Simulation summary

According to B3LYP-D4/C-PCM with 12 explicit outer waters, Bi(OH)4⁻ (aq) (seesaw, singlet) has a mean Bi–O(hydroxo) distance of 2.249 Å, an average number of hydrogen bonds donated to outer-sphere water molecules of 3 and an average number of HBs accepted from the outer solvating waters of 6.5.
According to B3LYP-D4/C-PCM with 12 explicit outer waters, the [Bi(OH)(H2O)5]2+ cation in aqueous media (pentagonal pyramidal, singlet) has a mean Bi–O(hydroxo) distance of 2.144 Å, a mean bismuth–oxygen distance for inner-sphere water ligands of 2.515 Å, an average number of hydrogen bonds donated to outer-sphere water molecules of 11 and an average number of HBs accepted from the outer solvating waters of 4.